Computed values

At the r²SCAN level, antiperovskite Gd3AlC shows an average phonon wavenumber of 170 cm-1, a Debye temperature θD from the average phonon frequency of 325 K, a largest phonon band gap of 37 cm-1, a vibrational zero-point energy of 31.5 meV/atom and a specific heat at constant volume at 298 K of 0.226 kJ/(kg K). According to r²SCAN, Ba3Sc2MoO9 in No. 164 has an electronic contribution to the dielectric constant of 4.82, an ionic part of the relative permittivity of 33.4, a refractive index n of 2.19, a double refraction of 0.015, a R (below Eg) of 0.140 and a high-frequency polarizability α∞ of 28.0 Å³ per formula unit. According to r²SCAN+rVV10, In3AsTe3 in No. 8 (at 300 K) has a κL of 2.3 W/(m K), a phonon thermal conductivity of the isotopically pure crystal of 2.3 W/(m K), a lattice thermal conductivity of a polycrystal with 100 nm grains of 1.7 W/(m K), a phonon thermal diffusivity Dph of 1.9 mm²/s, a ρc_v of 1.20 MJ/(m³ K) and an anharmonic phonon linewidth as a percentage of phonon frequency (weighted by heat capacity) of 1.7. At the r²SCAN+U and HSE06 level, CaLaFeMoO6 in No. 7 shows a max. polar LO freq. of 710 cm-1. At the r²SCAN level, Na4Cd2Si3O10 in No. 15 (at 300 K) shows a Λ_median of heat-carrying phonons of 24 nm, a median speed of heat-carrying phonons of 2.5 km/s and a median τ of heat-carrying phonons of 9.0 ps. At the r²SCAN level, LiSmO2 in No. 14 (at 300 K) shows a Λ_median of heat-carrying phonons of 23 nm, a median speed of heat-carrying phonons of 3.2 km/s and a median τ of heat-carrying phonons of 6.1 ps. At the r²SCAN+rVV10 level, C3H5KN2O5 in No. 58 shows a specific heat at constant volume at 298 K of 1.04 kJ/(kg K). According to r²SCAN, CsRu2As2 in No. 139 has a minimum Ru–As interatomic distance of 2.42 Å and a minimum Cs–As interatomic distance of 3.73 Å.